DFT results

With r2SCAN+rVV10, we obtain for the ligand transfer O* + MoF6 → O-MoF5* + F*, which hands F to a top Zn atom (originally bonded to 3 O) on bare wurtzite ZnO(10-10) (1.34 nm² cell) a ΔZPE of adsorption before reaction of 0.03 eV and a zero-point energy correction to the reaction energy, from separated reactants to product of 0.00 eV.

Calculations on the reaction H2 → H* + H* (dissociative adsorption) on bare Ir(111) (1.02 nm² cell) with r2SCAN+rVV10 yield a zero-point correction to E<sub>ads</sub> before reaction of 0.03 eV and a zero-point energy correction to the reaction energy from the separated reactants to the product of 0.07 eV.

Calculations on the reaction N-SiH2Cl* + NH2 → N-SiHCl* + NH3 (hydrogen abstraction by a radical; following N-H* + SiH2Cl2 → N-SiH2Cl* + HCl; the grafted Si is bonded to one NH of the surface) on β-Si<sub>3</sub>N<sub>4</sub>(0001) slab with 6.0 NH<sub>2</sub> and 6.0 NH surface sites per nm² (cell area 1.50 nm²) with r2SCAN+rVV10 (remark: no other adsorption site was searched) yield a zero-point correction to the adsorption energy of the unreacted molecule of 0.05 eV.

Calculations on the reaction O-Ru(EtCp)* + H2 → O-RuH* + EtCpH (co-reactant's ligand exchange; following O-H* + Ru(EtCp)(dmpd) → O-Ru(EtCp)* + Hdmpd; the grafted Ru is bonded to one O and one OH of the surface; dmpd = 2,4-dimethylpentadienyl) on hydroxylated (101) surface of α-cristobalite SiO<sub>2</sub>, 4.9 OH nm⁻², all single silanols (1.63 nm² supercell) with r2SCAN+rVV10 (remark: the reference surface relaxed to a lower form) yield a zero-point correction to E<sub>ads</sub> before reaction of 0.16 eV and a ΔZPE of reaction (separated reactants → separated products) of 0.13 eV.

With r2SCAN+rVV10, we obtain for the reaction O-H* + SiMe3(OEt) → O-SiMe3* + EtOH (first ligand exchange) on hydroxylated monoclinic HfO2(-111), with 2.3 terminal OH and 2.3 bridging OH per nm² (1.31 nm² cell) a zero-point correction to E<sub>ads</sub> before reaction of 0.00 eV.

With r2SCAN+rVV10, we obtain for the reaction SiH2(g) + H* → SiH3* (insertion in a surface bond) at a surface Si atom at a step's edge on H-covered Si(001)-2×1 with unrebonded SB steps (4.73 nm² cell) (remark: a structure isn't fully relaxed) a zero-point correction to E<sub>ads</sub> before reaction of 0.11 eV and a zero-point energy correction to the reaction energy from the separated reactants to the product of 0.17 eV.

Calculations on the reaction O-H* + In(acac)3 → O-In(acac)2* + Hacac (first ligand exchange) on hydroxylated bixbyite In<sub>2</sub>O<sub>3</sub>(111) (3.4 bridging OH nm⁻²) (1.78 nm² supercell) with r2SCAN+rVV10 yield a zero-point correction to E<sub>ads</sub> before reaction of 0.04 eV and a ΔZPE of reaction (separated reactants → separated products) of 0.02 eV.

With r2SCAN+rVV10, we obtain for the reaction GeH2(g) + H* → GeH3* (insertion in a surface bond) at a surface Ge atom on Ge(001)-(2×1)-H surface (2.56 nm² supercell) a zero-point correction to E<sub>ads</sub> before reaction of 0.08 eV and a zero-point energy correction to the reaction energy from the separated reactants to the product of 0.14 eV.

Calculations on the reaction GaCl3(g) → GaCl2* + Cl* (dissociative adsorption; GaCl2 goes to the Ga atom and Cl to the N atom) at two bonded surface atoms (bare Ga and bare N) on clean GaN(11-20) (1.14 nm² cell) with r2SCAN+rVV10 yield a zero-point correction to E<sub>ads</sub> before reaction of 0.04 eV.

With r2SCAN+rVV10, we obtain for the etch step *In + *OH + HF(g) → *In-F + H2O(g) (HF turning OH into H2O, with its F going to In) on amorphous InGaZnO<sub>4</sub> with an OH coverage of 6.9 nm⁻² (1.16 nm² supercell) (remark: one patch of a glass that a learned potential made; the surface is metastable, as it has a lower form) a ΔZPE of adsorption before reaction of 0.05 eV and a ΔZPE of reaction (separated reactants → separated products) of 0.00 eV.

With r2SCAN+rVV10, we obtain for the etch step HBr(g) → Br (on 3 Cu) + H (on 3 Cu) (HBr breaking its H-Br bond) on adsorbate-free Cu(111) (0.88 nm² supercell) a ΔZPE of adsorption before reaction of 0.01 eV and a zero-point energy correction to the reaction energy, from separated reactants to product of 0.02 eV.

Calculations on the reaction O-H* + Zr(NEtMe)4 → O-Zr(NEtMe)3* + HNEtMe (first ligand exchange) on hydroxylated m-ZrO<sub>2</sub>(001) with 7.5 bridging OH groups per nm² (1.07 nm² supercell) with r2SCAN+rVV10 yield a zero-point correction to E<sub>ads</sub> before reaction of 0.01 eV and a ΔZPE of reaction (separated reactants → separated products) of 0.04 eV.

Calculations on the ligand transfer O* + CCl4 → O-CCl3* + Cl*, which hands Cl to a top Ga atom (originally bonded to 3 O) on bare beta-Ga<sub>2</sub>O<sub>3</sub>(010) (1.37 nm² supercell) with r2SCAN+rVV10 (remark: the surface is metastable, as it has a lower form) yield a ΔZPE of adsorption before reaction of 0.03 eV and a zero-point energy correction to the reaction energy, from separated reactants to product of 0.05 eV.

With r2SCAN+rVV10, we obtain for the reaction SnCl4(g) + H* → SnCl3* + HCl(g) (exchange with a surface group; the two bonds swap partners) at a surface Ge atom next to Ge on Si(001)-(2×1)-H surface (2.36 nm² supercell) a zero-point correction to E<sub>ads</sub> before reaction of 0.01 eV.

With r2SCAN+rVV10, we obtain for the reaction Si-H* + Hf(NMe2)4 → Si-Hf(NMe2)3* + HNMe2 (ligand exchange on a hydrogen-ended surface) on 4H-SiC(0001), with one H on each top Si atom (0.98 nm² supercell) (remark: on the hexagonally stacked one of this polytype's two terraces) a zero-point correction to E<sub>ads</sub> before reaction of 0.01 eV and a ΔZPE of reaction (separated reactants → separated products) of 0.07 eV.

Calculations on the reaction MoO2Cl2 → MoO2Cl* + Cl* (dissociative adsorption) on MgO(100) clean surface (1.41 nm² supercell) with r2SCAN+rVV10 yield a zero-point correction to E<sub>ads</sub> before reaction of 0.03 eV.

Calculations on the etch step CCl4(g) → CCl2 (on 1 O) + 2 Cl (each on 1 Ti) (CCl4 breaking its C-Cl bond) on clean rutile TiO<sub>2</sub>(110) surface (1.15 nm² supercell) with r2SCAN+rVV10 (remark: sensitive to the slab's thickness) yield a ΔZPE of adsorption before reaction of 0.02 eV and a zero-point energy correction to the reaction energy, from separated reactants to product of 0.05 eV.

Calculations on the etch step *AlF3 + HCl(g) → *AlF3-Cl + H (on 1 O) (HCl splitting its H-Cl bond) on fluorinated α-Al2O3(1-102), with 8.2 terminal F and 8.2 bridging F per nm² (cell area 1.22 nm²) with r2SCAN+rVV10 (remark: the surface is metastable, as it has a lower form) yield a ΔZPE for reactant adsorption of 0.05 eV.

With r2SCAN+rVV10, we obtain for the reaction OH* + EtSH → SEt* + H2O (surface group's replacement) on hydroxylated bixbyite Y<sub>2</sub>O<sub>3</sub>(111) (3.1 bridging OH nm⁻²) (1.94 nm² supercell) a zero-point correction to E<sub>ads</sub> before reaction of 0.01 eV.

Calculations on the etch step CH3Cl(g) → CH3 (on 1 Si) + Cl (on 1 Si) (CH3Cl breaking its C-Cl bond) on CoSi<sub>2</sub>(111) (Si/Co/Si top trilayer, no adsorbates) (1.10 nm² supercell) with r2SCAN+rVV10 yield a ΔZPE of adsorption before reaction of 0.03 eV and a zero-point energy correction to the reaction energy, from separated reactants to product of 0.01 eV.

Calculations on the reaction NH3(g) + H* → NH2* + H2(g) (exchange with a surface group; the molecule's H atom bonds to the surface group's H atom, and the rest of the molecule stays on the surface) at a surface Al atom on otherwise adsorbate-free AlN(10-10) surface (1.23 nm² supercell) with r2SCAN+rVV10 yield a zero-point correction to E<sub>ads</sub> before reaction of 0.13 eV and a ΔZPE of reaction (separated reactants → separated products) of -0.16 eV.

With r2SCAN+rVV10, we obtain for the ligand transfer F* + Al(CH3)3 → CH3* + AlF(CH3)2, which hands CH3 to a top Y atom (originally bonded to 8 F) on YF<sub>3</sub> (010) surface (1.66 nm² supercell) a ΔZPE of adsorption before reaction of 0.06 eV and a ΔZPE of reaction (separated reactants → separated products) of 0.00 eV.